Calculated properties

CsIr4Al3Sn(001) surface (P4/nmm) by r2SCAN+rVV10 => surface energy per unit area 0.12 J/m^2
LaPtN (I4/mmm) by hybrid DFT (HSE06) => calculated band gap 0.00 eV
Sr3MgCdSb2Te2 (P2/m), neutral Te vacancy (V_Te) by r2SCAN+rVV10 => total magnetic moment difference (cell with one vacancy minus perfect cell) 0.00 μB
ZrVZn4(0001) surface (P63mc) by DFT (r2SCAN) => surface energy per unit area 1.70 J/m^2
Th3As4 (Pnma) by r2SCAN+rVV10 => atomic volume 26.9 Å^3/atom
Ca3GeSe2S2 (Cmc21) by r2SCAN+rVV10 => net magnetization 0.00 μ_B/atom
Ba5Pb3 (P63/mcm) by r2SCAN+rVV10 => E_form -0.67 eV/atom
Cs12Zn5GeSe12 (P1) by hybrid DFT (HSE06) => calculated smallest direct gap 2.88 eV, calculated E_g (with SOC) 2.83 eV
NiCu11Ge4(001) surface (P21/m) by DFT (r2SCAN) => r2SCAN molecular adsorption energy of H2 -0.36 eV
CoNi4Be5 (R-3m) by DFT (r2SCAN) => net magnetization 0.00 μ_B/atom
BaCu4Se3 (Cmcm) by r2SCANh => E_form -0.78 eV/atom
Lu3Mg2GaGe2O12(1-12) surface (P1) by DFT (r2SCAN) => surface energy per unit area 1.50 J/m^2